According to r2SCAN+rVV10, Ti adatom on free-standing graphene with a hexavacancy (one six-membered ring missing) whose 6 rim atoms are replaced by N (in its adsorbed configuration) (remark: the spin state depends on the k-mesh) has a Hirshfeld moment of Ti of 1.81 μB and a net spin moment of 1.99 μB.
At the rev-vdW-DF2 level, the reaction Mo((CH3)3CN)2(N(CH3)2)2* → Mo((CH3)3CN)2(N(CH3)2)* + N(CH3)2* on Mo(321) shows a Mo-N distance in the transition state (breaking bond) of 2.86 Å, a magnitude of the transition state's imaginary frequency (rigid slab) of 32 cm-1, a net Bader charge on the adsorbate in the transition state of -2.07 e and a zero-point correction to the forward barrier of -0.03 eV.
At the scalar-relativistic r2SCAN level, a neutral C atom interacting with a neutral Ba atom in vacuum (lowest-lying electronic state obtained) shows a highest occupied orbital energy (1 Å apart) of -5.08 eV, a highest occupied orbital energy (1.1 Å apart) of -5.13 eV, a highest occupied orbital energy (1.2 Å apart) of -5.03 eV, a highest occupied orbital energy (1.3 Å apart) of -4.76 eV, a highest occupied orbital energy (1.4 Å apart) of -4.43 eV and a highest occupied orbital energy (1.5 Å apart) of -4.11 eV.
According to r2SCAN with semicore states, an O atom (bonded to 1 In, 1 Ga and 2 Zn at 1.85 to 2.33 Å) in amorphous multicomponent oxide with In, Ga and Zn cations in a mole ratio of 4:2:3 (undefected host, quenched structure no. 3) (remark: such values missed their lab check; a learned potential made the glass) has a quadrupole coupling C_Q of ¹⁷O of 2.09 MHz.
According to binary-encounter-Bethe (BEB) theory on Hartree-Fock orbitals with an ωB97M-V threshold, gaseous Mg(OH)(OtBu) (name: (tert-butoxo)(hydroxo)magnesium) (remark: not checked against measurements) has a peak total electron-impact ionization cross section of 16.8 Å² and an electron energy at the peak of the ionization cross section of 78 eV.
At the r2SCAN with HSE06 band edges level, the point defect Ce_In in hexagonal InN (Δμ_Ce = -3.43 eV, Δμ_In = 0 eV, relative to the elemental phases) (remark: an unsure finite-size correction; not checked against measurements) shows a formation energy with Fermi level at valence band top (charge +1) of -0.81 eV and a formation energy with Fermi level in mid gap of -0.47 eV.
At the PBE0-D3(BJ) level, the gas-phase reaction InMe2(NMe2) → InHMe2 + MeN=CH2 (remark: not checked against measurements) shows an activation enthalpy at 298 K (one step) of 139.7 kJ/mol and an activation entropy at 298 K and 1 bar (one step) of 2 J/(mol K).
At the r²SCAN level, a Ga atom (bonded to 4 O; 3.42 Å from the defect) at interstitial H (charge -1; as H on metal; nearest metals Ga at 1.6 Å, Ga at 2.5 Å, Zn at 2.8 Å, Zn at 2.9 Å and Zn at 3.4 Å) in amorphous multicomponent oxide with In, Ga and Zn cations in a mole ratio of 1:3:2 (remark: such values missed their lab check; a learned potential made the glass; usually not the lowest form at this charge; includes a lasting rearrangement of the glass) shows a quadrupole coupling C_Q of ⁷¹Ga of -8.8 MHz and a field-gradient asymmetry η of 0.72.